Computed values

(cyclopentadienyl)tris(dimethylamido)hafnium adsorbed on a full inhibitor layer of 1-hexyne (bound by BuCCH → C6H9* + ½ H2; 5.4 per nm²) on bare W(110) (1.48 nm² cell) was studied in rev-vdW-DF2//r2SCAN+rVV10 (remark: not checked against measurements), where its molecular adsorption energy (negative if bound) equals -0.53 eV.
Bis(ethylcyclopentadienyl)ruthenium adsorbed on a full inhibitor layer of ethanol (bound by EtOH → C2H5O* + ½ H2; 6.7 per nm²), less one molecule per cell, on clean TiN(100) (1.78 nm² cell) was studied in optB88-vdW//r2SCAN+rVV10 (remark: not checked against measurements; its electronic state is in doubt), where its molecular adsorption energy (negative if bound) equals -0.91 eV.
Within rev-vdW-DF2//r2SCAN+rVV10, tetrakis(dimethylamido)titanium adsorbed on model native oxide of Cu: Cu2O(100), bridging OH coverage 5.6 per nm² (1.43 nm² cell) (remark: not checked against measurements) is found to have a molecular adsorption energy (negative if bound) of -0.90 eV.
AlCl3 adsorbed on amorphous SiO2 with 4.1 OH/nm² (1.45 nm² cell) was studied in HSE06-D3(BJ)//r2SCAN+rVV10 (remark: not checked against measurements; one patch of a glass that a learned potential made; the reference surface relaxed to a lower form; the slab has a lower form), where its molecular adsorption energy (negative if bound) equals -1.91 eV.
Within rev-vdW-DF2//r2SCAN+rVV10, pentakis(dimethylamido)tantalum adsorbed on a full inhibitor layer of aniline (bound by aniline → C6H6N* + ½ H2; 1.9 per nm²) on clean ruthenium (0001) surface (1.57 nm² cell) (remark: not checked against measurements) is found to have a molecular adsorption energy (negative if bound) of -0.91 eV.
Within ωB97M-V//r2SCAN+rVV10, Ge2H6 adsorbed on H-capped germanium (100)-(2×1) surface, one H on each atom of the dimers (1.28 nm² cell) (remark: not checked against measurements) is found to have a molecular adsorption energy (negative if bound) of -0.51 eV.
MoCl5 adsorbed on a full inhibitor layer of pinacolborane (bound by HBpin → BC6H12O2* + ½ H2; 2.6 per nm²) on bare Mo(110) (1.54 nm² cell) was studied in optB88-vdW//r2SCAN+rVV10 (remark: not checked against measurements; the adsorbed precursor is ionized, so this holds only at about one per cell), where its molecular adsorption energy (negative if bound) equals -2.05 eV.
Within HSE06-D3(BJ)//r2SCAN+rVV10, MoO2Cl2 adsorbed on a full inhibitor layer of chlorotrimethylsilane (bound by SiMe3Cl + H* → SiC3H9* + HCl; 2.7 per nm²), less one molecule per cell, on amorphous Al2O3 with 7.2 OH/nm² (1.11 nm² cell) (remark: not checked against measurements; one patch of a glass that a learned potential made; the slab has a lower form) is found to have a molecular adsorption energy (negative if bound) of -1.21 eV.